Crystal  Space group  Case  Functional  Remark  Result
kagome FeSn  P6/mmm  -  the RPA on formation and cohesion (on r2SCAN's orbitals)  -  RPA cohesive energy 3.80 eV/atom
TiW₂B₄  Immm, No. 71  -  DFT (r2SCAN)  -  ρ 11.42 g/cc; energy relative to the most stable decomposition products 7 meV atom⁻¹; atomization energy per atom 7.16 eV/atom; density of states at the Fermi level 0.30 per eV per atom
Ti2Co2SnSb  P-4m2  -  DFT (r2SCAN)  -  maximum on-site magnetic moment 0.47 Bohr magnetons; saturation magnetic polarisation Js 0.00 T; Fermi-level spin polarization magnitude 0.00 %; energy by which FM order is favored over the best competing order -4 meV per magnetic atom
Ag₂Al₂Te₃S  C2, No. 5  -  DFT (r2SCAN)  -  electronic contribution to the dielectric constant from r2SCAN 7.10
LiSiB  P6̄m2, No. 187  (101̄0)-oriented surface  DFT (r2SCAN)  -  γ_surf 0.97 J/m2
SrZnTe2  Pnma  -  r2SCAN+rVV10  -  net magnetic moment μ 0.00 Bohr magnetons per atom
Ta₃BeB₅  Amm2, No. 38  (113)-oriented surface  DFT (r2SCAN)  -  γ_surf 2.22 J/m2
Co2Sn3Te3  R-3  -  r2SCAN+rVV10  -  ΔEf -0.24 eV/atom
LiBaAl₃N₄  P4₂/m, No. 84  -  HSEsol  -  computed smallest valence-to-conduction band separation at the same k-point 3.56 eV; ρ 4.41 g/cc; energy relative to the most stable decomposition products 25 meV atom⁻¹
Ti₆Ir₂C₅  R3̄m, No. 166  -  DFT (r2SCAN)  -  ρ 8.27 g/cc; energy relative to the most stable decomposition products 103 meV atom⁻¹; atomization energy per atom 7.03 eV/atom; density of states at the Fermi level 0.26 per eV per atom
ScMn₅Ga₇  Imm2, No. 44  -  DFT (r2SCAN)  -  ΔEf -0.25 eV/atom
EuZrSi₂O₇  C2, No. 5  -  DFT (r2SCAN)  the magnetic order is undecided  net magnetic moment μ 0.64 Bohr magnetons per atom
LaNi2Pt3  P6/mmm  -  DFT (r2SCAN)  -  transport spin polarization (negative if minority spins dominate) 0.00 %; ħω_p (minimum over directions) 3.68 eV; ωp (maximum over directions) 3.85 eV; resistivity–mean free path product 13.7 10⁻¹⁶ Ω m²; best-axis resistivity scaling figure of merit ρ0 × λ 12.2 10⁻¹⁶ Ω m²; (ρλ)_max (worst axis) 14.6 10⁻¹⁶ Ω m²
BaSrSiO₄  P2₁2₁2₁, No. 19  -  an estimate of Ce³⁺'s light (r2SCAN+U ΔSCF and a learned potential's force constants, scaled to measurement)  -  estimated Eem (Ce³⁺, 5d→4f) 3.06 eV
MoZn4In8Sn3P15O  Pm  -  DFT (r2SCAN)  -  ρ 4.64 g/cc; energy relative to the most stable decomposition products 128 meV atom⁻¹; atomization energy per atom 3.25 eV/atom
Ac₂NTe  P4/nmm, No. 129  (103)-oriented surface  DFT (PBEsol)  -  WF 2.46 eV
Sr₇CuPd₈F₄₈  P1̄, No. 2  -  DFT (r2SCAN)  -  atomic volume 14.8 Å3/atom
Ca₃PbTi₄O₁₂  R3̄, No. 148  -  DFT (r2SCAN)  -  modulus of rigidity 37 GPa; Young's modulus 89 GPa
CaHfGeO5  C2/c  -  DFT (r2SCAN)  -  net magnetic moment μ 0.00 Bohr magnetons per atom
MgGa₂SnN₄  P4̄2₁c, No. 114  -  DFT (r2SCAN)  -  ΔEf -0.51 eV/atom
Cu2GaAlTe4  I-4  -  r2SCAN+rVV10  -  ρ 5.65 g/cc; energy relative to the most stable decomposition products 1 meV atom⁻¹; atomization energy per atom 3.49 eV/atom
Ga₂₃Si₂As₁₂P₁₁  P3m1, No. 156  -  hybrid DFT (HSE06)  -  computed bandgap 1.35 eV
HgCdBe₃Se₅  P2₁, No. 4  -  r2SCAN+rVV10  -  net magnetic moment μ 0.00 Bohr magnetons per atom
Ni₅Zn₃Ga₂  R3̄m, No. 166  slab: large  DFT (r2SCAN)  -  DFT-r2SCAN adsorption energy of atomic hydrogen -0.56 eV; CH₃ adsorption energy (r2SCAN) 0.77 eV; E_ads(H) − E_ads(CH₃) (r²SCAN) -1.34 eV
LaBi₂CuO₄Br₂  I4̄m2, No. 119  (001)-oriented surface, slab: large  the study of adsorption in HSE06+D4 (starting from r2SCAN's structures)  -  H₂O adsorption energy (HSE06+D4) -0.60 eV; NH₃ adsorption energy (HSE06+D4) -0.94 eV; ΔEad(H₂O) − ΔEad(NH₃) from D4-corrected HSE06 0.34 eV
Mg₂CdAs₂  P4̄m2, No. 115  without spin polarization  DFT (r2SCAN)  -  computed bandgap 0.87 eV
BeZnSi₂As₄  I4̄, No. 82  -  DFT (r2SCAN)  -  net magnetic moment μ 0.00 Bohr magnetons per atom
CaMnO₄  I4₁/amd, No. 141  -  r2SCAN+U  -  atomic volume 13.5 Å3/atom
Ba4P2S  I-42d  (001) surface  DFT (r2SCAN)  -  γ_surf 0.61 J/m2
RbBaZrNbO₆  F4̄3m, No. 216  -  DFT (r2SCAN)  -  computed bandgap 2.75 eV
Sc2HfO5  Cmcm  -  DFT (r2SCAN)  -  total (electronic + ionic) dielectric constant 12.8
Sr3Bi2O  Cmcm  -  r2SCAN+rVV10  -  ΔEf -1.66 eV/atom